{"formula": "ScCoSi3", "sg": "Cmmm", "xc": "r²SCAN", "bulk modulus [GPa]": 139}